DFT results

When a (101) slab of CoGe₂Nb [No. 129] (t_film = 13.5 Å) is calculated with HSE06, the density of states within about 0.2 eV of the Fermi level is 0.373 states/eV per atom.
When a (311) slab of CaTl₃ [No. 221] (t_film = 4.3 Å) is calculated with HSE06, the density of states within about 0.2 eV of the Fermi level is 0.639 states/eV per atom.
When a (110) slab of CHf₂N₄Ti₃ [No. 107] (t_film = 8.7 Å) is calculated with r2SCAN, the density of states within about 0.2 eV of the Fermi level is 0.338 states/eV per atom.
We ran PBEsol on the (001) surface of YbNiGa [Pnma] (14.7 Å film) and found that its density of states within about 0.2 eV of the Fermi level is 1.546 states/eV per atom.
When a (110) slab of Ag₅Mg₄Zr [No. 123] (t_film = 4.5 Å) is calculated with LDA, the density of states within about 0.2 eV of the Fermi level is 0.760 states/eV per atom.
We ran r2SCAN on a (100) slab of CuNi₂Ti [No. 59] (t_film = 6.3 Å) and found that its density of states within about 0.2 eV of the Fermi level is 0.404 states/eV per atom.
When the (100) surface of Hf2CoAu [P21/m] (10.0 Å film) is calculated with HSE06, the density of states within about 0.2 eV of the Fermi level is 0.659 states/eV per atom.
When a (110) slab of Ni [No. 225] (t_film = 3.7 Å) is calculated with PBEsol, the density of states within about 0.2 eV of the Fermi level is 1.858 states/eV per atom, the spin polarisation near the Fermi level is -82.19 % and the largest spin moment on one atom is 0.792 μB.
We ran HSE03 on NbRh [No. 10] and found that its density of states within about 0.2 eV of the Fermi level is 0.839 states/eV per atom.
When In₂PdSc [No. 63] is calculated with LDA, the density of states within about 0.2 eV of the Fermi level is 0.450 states/eV per atom.
When an ultrathin sheet of NiSe₂ [No. 164] (thickness of 3 layers) is calculated with LDA, the density of states within about 0.2 eV of the Fermi level is 0.529 states/eV per atom.
When a (010) slab of ClN₂Sr₂ [No. 15] (t_film = 4.1 Å) is calculated with PBEsol, the density of states within about 0.2 eV of the Fermi level is 0.512 states/eV per atom.
We ran HSE06 on an ultrathin sheet of Ni₅Se₂Sn [No. 139] (thickness of 2 layers) and found that its density of states within about 0.2 eV of the Fermi level is 0.406 states/eV per atom.
We ran vdW-DF-cx on a (100) slab of Ag₂In₃ [No. 127] (t_film = 3.7 Å) (remark: doubtful) and found that its density of states within about 0.2 eV of the Fermi level is 0.431 states/eV per atom.
We ran PBEsol on a (110) slab of AlRu₂W [No. 225] (t_film = 6.4 Å) and found that its density of states within about 0.2 eV of the Fermi level is 0.573 states/eV per atom.
We ran r2SCAN on BaIn₂Mg₂Sr₂ [No. 166] and found that its density of states within about 0.2 eV of the Fermi level is 0.419 states/eV per atom.
We ran TASK on a (111) slab of Ag₃In₈Zn [No. 221] (t_film = 3.8 Å) (remark: doubtful) and found that its density of states within about 0.2 eV of the Fermi level is 0.186 states/eV per atom.
When the (001) surface of Pd4P [I41/a] (8.3 Å film) is calculated with HSE06, the density of states within about 0.2 eV of the Fermi level is 0.326 states/eV per atom.
We ran LDA on an ultrathin sheet of Hf₂Se₄TaTe₂ [No. 12] (number of layers: 1) and found that its density of states within about 0.2 eV of the Fermi level is 0.405 states/eV per atom.
We ran r2SCAN on a (101) slab of FeSn₄ [No. 124] (t_film = 6.4 Å) and found that its density of states within about 0.2 eV of the Fermi level is 0.509 states/eV per atom, its spin polarisation near the Fermi level is -17.23 % and its largest spin moment on one atom is 2.365 μB.
We ran r2SCAN on a (100) slab of CuIrZr [No. 63] (t_film = 6.3 Å) and found that its density of states within about 0.2 eV of the Fermi level is 0.572 states/eV per atom.
We ran vdW-DF-cx on a (0001)-oriented film of Au₃Cu (film thickness ca. 12 Å, {0001} surface in the underlying hexagonal setting) (remark: doubtful) and found that its density of states within about 0.2 eV of the Fermi level is 0.339 states/eV per atom.
We ran MS1 on a (101̄0) slab of ReSiTa [No. 189] (t_film = 17.8 Å) and found that its density of states within about 0.2 eV of the Fermi level is 0.464 states/eV per atom.
When a (010) film of W2Ga2Al7 (about 12 Å thick (on the ordered crystal's own axes), with Cd for the outermost Ga) is calculated with LDA (VWN), the density of states within about 0.2 eV of the Fermi level is 0.506 states/eV per atom.